Simulation summary

| Compound | Symmetry | Method | Result |
|---|---|---|---|
| Mn2BiTe | P-6m2 | r2SCAN | magnetic moment per atom 0.0 μB/atom |
| Y2MgZn | P4/mmm | r2SCAN | reflectance at 450 nm 49 %; reflectance at 550 nm 56 %; reflectance at 633 nm 54 %; reflectance at 650 nm 54 % |
| NaGeTaO5 | C2/c | r2SCAN | number of 2p electrons per oxygen atom in filled states 5.0; centroid of the occupied O 2p PDOS (E_VBM = 0) -2.03 eV |
| Li4Am(BO3)2 | P42/mnm | r2SCAN | absolute value of the spin moment μ_S at the Am site (SOC included) 5.96 μB; total spin magnetization with SOC 6.86 μB per formula unit |
| Na2PbHf3O8 | R3m | r2SCAN | ab-plane hole mass 4.3 m_0; m_h* along c 0.58 m_0 |
| CaLaS2 | P4/mmm | r2SCAN | calculated energy gap 0.0 eV |
| Sr2AlSi | P21/m | r2SCAN | position of the reflectivity dip 540 nm; dip reflectivity R_dip 38 % |
| LiCrSi2O6 | P21/c | r²SCAN+U | effective mass of electrons at an angle of 18° to the normal of the (100) plane 5.7 m_0; electron m* (∥ b) 6.0 m_0; electron effective mass m_e* at 18° from c 29 m_0 |
| Sr2(O2)F2 | C2/m | HSE06 | calculated energy gap 5.0 eV |
| WMo9 | P4/mmm | r2SCAN | Fermi-level density of states g(E_F) in the presence of SOC 0.53 per eV per atom |
| Gd3O4Br | Cmcm | r2SCAN | m_e*[100] 0.56 m_0; conduction-band effective mass along c 0.85 m_0; electron m* (∥ b) 1.0 m_0 |
| FeTiF6 | C2 | r²SCAN+U shifted to the HSE06 gap | real part of the refractive index at 589 nm with the electric field 12° off the a axis 1.80; index of refraction at 589 nm for light polarized almost perpendicular to the ac-plane 1.82; n at 589 nm along the indicatrix axis 12° from the crystallographic c axis 1.89 |